Calculated properties

| crystal | system | functional | remark | stable charge state in the p-type limit (E_F at the top of the 4H-SiC valence band) [e] | stable charge state at the CBM of 4H-SiC [e] |
|---|---|---|---|---|---|
| interstitial carbon near the 4H-SiC(11̄00)/SiO₂ interface | 0.6 Å past interface 2 into the amorphous SiO₂, for q = +2 bound to 1 O + 1 Si, for q = -2 bound to 3 Si | TASK | one site in one model; shallow levels aren't counted | 1 | 0.00 |